DFT results

Task: estimate the r2SCAN+rVV10 result for polar orthorhombic (Pca21) HfO2 with La on 6.25% of the cation sites, compensating vacancies on 1.56% of the O sites and uncompensated vacancies on 3.12% of the O sites (stress-free, one quasi-random Hf30La2O61 cell) (remark: not checked against measurements).
Answer: lattice parameter a 5.252 angstrom, lattice constant b 5.032 angstrom and unit-cell dimension along the c axis 5.077 angstrom

Task: estimate the RPBE + transition-state theory with a kT/h prefactor result for a germanium dangling bond back-bonded to three oxygen atoms near the interface of GeO₂ with Ge(001) (3.7 Å into the amorphous GeO2 from interface 2, total charge 0, reaction: Ge-H → bare Ge + H on a nearby anion) (remark: one path at one site in one model; not checked against measurements).
Answer: order of magnitude, log10(k/s⁻¹), of the forward rate with zero-point vibrational energy correction at 125 °C 4.2 and order of magnitude, log10(k/s⁻¹), of the forward rate with zero-point vibrational energy correction at 400 °C 8.0

Q: What does vdW-DF2 give for CF4 adsorbed on bare CoSi2(111), ending in a Si-Co-Si trilayer (coverage 0.91 per nm², intact) (remark: not checked against measurements)?
A: The Ead (negative values indicate attraction to the surface) is -0.17 eV.

Task: estimate the rev-vdW-DF2//r2SCAN+rVV10 result for the etch step *In + *OH + HI(g) → *In-I + H2O(g) (HI turning OH into H2O, with its I going to In) on a-InGaZnO₄ with 6.9 OH/nm² (surface area of 1.16 nm² per cell) (remark: not checked against measurements; a better way to the gas may need less; one patch of a glass that a learned potential made; the surface is metastable, as it has a lower form).
Answer: energy to desorb the gaseous product 0.47 eV

Q: What does PBEsol on HSE06 geometries give for Fe substituting for Si in β-silicon nitride (charge -1, spin 5/2, about Cs symmetry, nucleus: Si with 4 N at 1.68 to 1.74 Å, 3.07 Å from the atom with the most spin)?
A: The spin-up minus spin-down electron count in the atom's Voronoi cell is 0.019 electrons.

Q: What does harmonic transition-state theory on optB88-vdW//rev-vdW-DF2 give for CCCHCHC(C)CC* → CHCHCC* + CCCC* on Ru(101̄5) (remark: the same calculation in rev-vdW-DF2 missed its lab check on barriers)?
A: The base-10 logarithm of the forward reaction rate constant in s⁻¹ at 200 °C is -0.9, the base-10 logarithm of the forward reaction rate constant in s⁻¹ at 300 °C is 1.7, the base-10 logarithm of the forward reaction rate constant in s⁻¹ at 400 °C is 3.5 and the log10 of the reverse rate coefficient in s⁻¹ per surface site at 300 °C, for unit coverages of the reacting species is 2.8.

Task: estimate the TASK on r2SCAN geometries result for P-4m2 Si₃Ge with 2.5×10²⁰ Bi atoms/cm³ occupying 2.08% of the Ge positions (ordered alloy, periodically repeated neutral dopants, lattice constants fixed at the undoped r2SCAN values, no SOC) (remark: the same calculation in HSE06 missed its lab check; the sampled k-points may miss some valleys).
Answer: electron optical effective mass (undoped host, same electron concentration, jellium background) 0.446 m₀ and unscreened plasma frequency of the undoped host with the same number of electrons in a jellium background 0.881 eV

Q: What does r2SCAN+rVV10 give for the ligand transfer F* + AlCl(CH3)2 → CH3* + AlFCl(CH3), which hands CH3 to a top Al atom (originally bonded to 3 O and 3 F) on fluorinated (0001)-oriented alpha-phase Al₂O₃, fluorine areal density 15.3×10¹⁴ cm⁻² (surface area of 1.37 nm² per cell) (remark: not checked against measurements)?
A: The energy of adsorption before the reaction step (negative if bound) is -0.40 eV and the ΔE_rxn (separated reactants → separated products, lowest-energy surface configuration found) is 1.01 eV.

Q: What does r2SCAN+rVV10 give for InMe3 adsorbed on bare monoclinic HfO2(001) (adsorbed as the whole molecule, 0.95 per square nanometre) (remark: the surface is metastable, as it has a lower form)?
A: The deformation energy of the substrate is 0.74 eV, the distortion energy of the adsorbate, E_dist,ads is 1.40 eV, the interaction energy of the deformed adsorbate and surface is -3.83 eV and the nonlocal correlation contribution to the adsorption energy (dispersion) is -0.46 eV.

Q: What does scalar-relativistic r2SCAN give for a two-atom system of uncharged Fe and Pb in free space (lowest state found, a positive value means Pb is the positive end of the dipole)?
A: The electric dipole moment μ(r = 1.4 Å) is 0.70 D, the electric dipole moment μ(r = 1.5 Å) is 0.59 D, the electric dipole moment μ(r = 1.6 Å) is 0.50 D, the electric dipole moment μ(r = 1.8 Å) is -0.42 D, the electric dipole moment μ(r = 2 Å) is -0.81 D and the electric dipole moment μ(r = 2.2 Å) is -0.92 D.

Task: estimate the DFT-r2SCAN result for N on Si's site in diamond cubic Si in Fd-3m (neutral, 1 unpaired electron, N relaxed off the site).
Answer: N displacement from the ideal lattice site 0.59 angstrom

Q: What does harmonic transition-state theory on RPBE//rev-vdW-DF2 give for the conversion of adsorbed ScHI₂ and adsorbed hydrogen into adsorbed ScI₂ and adsorbed H₂ on Al/Sc-terminated Al₃Sc(111) (remark: the saddle is only one stage's, and another may be higher; DFT didn't follow the whole path)?
A: The log10(kf/s⁻¹) at 200 °C, per site at unit coverages is 5.4, the log10(kf/s⁻¹) at 300 °C, per site at unit coverages is 6.8, the log10(kf/s⁻¹) at 400 °C, per site at unit coverages is 7.8 and the log10 of the reverse rate coefficient in s⁻¹ per surface site at 300 °C, for unit coverages of the reacting species is 9.8.